The reaction O-H* + O-Mg(OH)* → (O)2Mg* + H2O (condensation; following O-H* + MgCp2 → O-Mg(C5H5)* + CpH and then O-Mg(C5H5)* + H2O → O-Mg(OH)* + CpH; the grafted Mg is bonded to two O and one OH of the surface) on hydroxylated monoclinic HfO2(-111), with 2.3 terminal OH and 2.3 bridging OH per nm² (1.31 nm² cell) was studied in r2SCAN+rVV10, where its TS bond length of the new H-O bond equals 1.15 Å, its saddle-point distance R(O···H) of the bond broken in the reaction equals 1.31 Å, its saddle-point distance R(Hf···O) of the bond broken in the reaction equals 5.42 Å, its saddle-point distance R(Mg···O) of the bond broken in the reaction equals 1.97 Å and its imaginary wavenumber of the transition state (lower limit) equals 595 cm⁻¹.